Computed values

U2CoPtSn (space group No. 26)
functional: OFR2
net magnetization: 0.54 Bohr magnetons per atom

Ba2Ti2O5 (space group No. 47)
functional: DFT-PBEsol
net magnetization: 0.05 Bohr magnetons per atom

Fe3Mo (space group Pm-3n)
functional: DFT-PBEsol
net magnetization: 1.38 Bohr magnetons per atom

RuNi2Pt2Pd (space group No. 123), +1% biaxial strain in the (001) plane
functional: DFT (LDA)
net magnetization: 0.19 Bohr magnetons per atom

Cu2CrGeSe4 (space group No. 121), +3% biaxial strain in the (001) plane
functional: DFT-r2SCAN
net magnetization: 0.50 Bohr magnetons per atom

Ba2MnGa2O6 (space group No. 166), at 5 GPa
functional: SCAN
net magnetization: 0.27 Bohr magnetons per atom

KMnF3 (space group I4/mcm)
functional: DFT-r2SCAN
remark: not the ground state
net magnetization: 1.00 Bohr magnetons per atom

K2LiMnH6 (space group No. 164)
functional: DFT-HSE06
net magnetization: 0.20 Bohr magnetons per atom

Hf2TiVO8 (space group No. 25)
functional: DFT-r2SCAN
net magnetization: 0.08 Bohr magnetons per atom

quadruple perovskite SrCu3Sn4O12
functional: B3PW91
net magnetization: 0.15 Bohr magnetons per atom

YTiTa2O8 (space group No. 82)
functional: DFT-PBEsol
net magnetization: 0.08 Bohr magnetons per atom

FePt2Zn (space group No. 47), spins up-up-down
functional: DFT-HSE06
net magnetization: 0.35 Bohr magnetons per atom

Sr2Fe3O5 (space group No. 65), on the lattice of Sr2Cu3O5
functional: DFT (LDA)
net magnetization: 0.94 Bohr magnetons per atom

Fe3GaC2 (space group No. 194)
functional: DFT-HSE06
net magnetization: 1.08 Bohr magnetons per atom

YCr2Si2 (space group I4/mmm), +2% biaxial strain in the (001) plane
functional: LDA (VWN)
net magnetization: 0.00 Bohr magnetons per atom

Fe2Pd7 (space group No. 162)
functional: DFT-r2SCAN
net magnetization: 1.00 Bohr magnetons per atom

SrMnSb2 (space group No. 129), +1.5% biaxial strain in the (001) plane, other dimensions held
functional: DFT (LDA)
net magnetization: 0.00 Bohr magnetons per atom

ErIrSi3 (space group No. 107), +0.8% uniaxial strain along [001]
functional: DFT-PBEsol
net magnetization: 0.50 Bohr magnetons per atom

BaMnOsO6 (space group No. 149), -4.5% biaxial strain in the (0001) plane
functional: r2SCAN-L
net magnetization: 0.56 Bohr magnetons per atom

WC-type vanadium(IV) carbide
functional: DFT-HSE06
net magnetization: 0.45 Bohr magnetons per atom

MoSnS2Te2 (space group No. 164), on the lattice of ZrSnS2Te2
functional: r2SCAN+rVV10
net magnetization: 0.36 Bohr magnetons per atom

SrCrO2 (space group No. 123)
functional: DFT-PBEsol
net magnetization: 0.00 Bohr magnetons per atom

LaIrSbO6 (space group P312), -1.5% biaxial strain in the (0001) plane
functional: DFT-r2SCAN
net magnetization: 0.11 Bohr magnetons per atom

FeNi5Al (space group No. 123)
functional: rev-vdW-DF2
remark: not the ground state
net magnetization: 0.00 Bohr magnetons per atom

LaMn2SiN (space group No. 63), +0.75% uniaxial strain along [100]
functional: DFT-r2SCAN
net magnetization: 0.00 Bohr magnetons per atom

barium hexafluoroiridate(IV) (space group No. 166), -3% uniaxial strain along [11-20]
functional: DFT-PBEsol
net magnetization: 0.12 Bohr magnetons per atom

HfVO4 (space group P4/nmm)
functional: DFT-r2SCAN
net magnetization: 0.17 Bohr magnetons per atom

FeWO4Cl (space group Pmmn), spins up-up-down-down
functional: r2SCAN+rVV10
net magnetization: 0.00 Bohr magnetons per atom

FePd4Au (space group Pmmm), spins up-up-down-down
functional: DFT (LDA)
net magnetization: 0.00 Bohr magnetons per atom

In2MnZnF6 (space group No. 225)
functional: DFT-PBEsol
net magnetization: 0.50 Bohr magnetons per atom

LuVPO (space group No. 51), +2% biaxial strain in the (100) plane, other dimensions held
functional: DFT-PBEsol
net magnetization: 0.00 Bohr magnetons per atom

MnFe5In4 (space group No. 123)
functional: OFR2
net magnetization: 1.22 Bohr magnetons per atom